Computed values

According to rev-vdW-DF2, neutral Ta<sub>Mo</sub> in Ta<sub>2</sub>MoSe<sub>4</sub>Te<sub>2</sub> (P3m1, no. 156) (supercell size: 36 atoms, reference: pure elements) (remark: doubtful: it includes the strain energy of another functional's geometry) has a formation enthalpy of -0.33 eV.
At the HISS level, neutral V<sub>Sn</sub> in Ca<sub>2</sub>SnS<sub>4</sub> (Pbam, no. 55) (cell size N<sub>atoms</sub> = 28) (remark: doubtful) shows a calculated largest spacing between adjacent energy levels near the Fermi level of 0.372 eV. In the lab, undoped Ca2SnS4 (orthorhombic) shows a band gap of 2.32 eV.
At the PBEsol level, Se<sub>Te</sub> in La<sub>3</sub>Te<sub>4</sub> (I-43d, no. 220) (site fraction 1/16) shows a N(E) within ~0.4 eV of E<sub>F</sub> of 0.758 states/eV per atom.
According to r2SCAN, neutral Ru<sub>Zr</sub> in Zr<sub>2</sub>RuGa<sub>8</sub> (P4/mmm, no. 123) (supercell size: 44 atoms, reference: pure elements) has a formation enthalpy of 2.88 eV.
At the HSE06 level, Hf3Ta2NbC6 (P3m1) shows a N(E) within ~0.4 eV of E<sub>F</sub> of 0.202 states/eV per atom.
According to r2SCAN, the K<sub>2</sub>Na<sub>2</sub>HgAs<sub>2</sub>(11-20) surface (R-3m, no. 166) (d<sub>slab</sub> = 5.3 Å) has an electron affinity χ of 1.89 eV.
At the PBEsol level, the InGa<sub>2</sub>P<sub>3</sub>(100) surface (C2, no. 5) (d<sub>slab</sub> = 17.7 Å) shows a calculated minimum direct band gap of 1.084 eV.
According to r2SCAN, the TaMo<sub>2</sub>(110) surface (P4/mmm, no. 123) (d<sub>slab</sub> = 4.5 Å) has a N(E) within ~0.2 eV of E<sub>F</sub> of 1.141 states/eV per atom.
According to HSE06, S<sub>As</sub> in In<sub>3</sub>AlAs<sub>4</sub> (I-42m, no. 121) (site fraction 1/16) has a calculated largest spacing between adjacent energy levels near the Fermi level of 0.762 eV and a calculated highest occupied to lowest unoccupied eigenvalue gap of 0.000 eV.
According to r2SCAN, Sb<sub>2</sub>InSe<sub>4</sub>Cl (P-1, no. 2) has an effective mass of electrons of 0.28 m_0.
According to LDA, the ZrNi<sub>3</sub>Ge<sub>2</sub>(10-10) surface (P6<sub>3</sub>/mmc, no. 194) (d<sub>slab</sub> = 3.4 Å) has a N(E) within ~0.2 eV of E<sub>F</sub> of 0.849 states/eV per atom.
At the GAM level, neutral He<sub>i</sub> in CaMg<sub>11</sub>Pd (P-1, no. 2) (cell size N<sub>atoms</sub> = 26) shows a N(E) within ~0.4 eV of E<sub>F</sub> of 0.468 states/eV per atom.
According to r2SCAN-L, a neutral Mg vacancy in MgSc2Ru4Al (P4/mmm) (32-atom cell, from the pure elements) (remark: doubtful: it includes the strain energy of another functional's geometry) has a formation enthalpy of 3.10 eV.
At the PBEsol+U+SOC level, a (10-10) slab of SmCd<sub>2</sub> (~9 Å thick, outermost Cd replaced by Li) shows a N(E) within ~0.2 eV of E<sub>F</sub> of 0.916 states/eV per atom, a maximum site-projected spin moment of 5.735 μ_B and a largest orbital moment magnitude on any atom of 1.391 μ_B.
At the GAM level, O<sub>N</sub> in Mo<sub>3</sub>Zn<sub>2</sub>N (P4<sub>1</sub>32, no. 213) (site fraction 1/4) (remark: doubtful) shows an energy of substitution of -0.57 eV.
According to PET-OMat-S (machine-learned potential), ScZrTe (P4/nmm, no. 129) has a ΔH<sub>f</sub> of -0.73 eV/atom.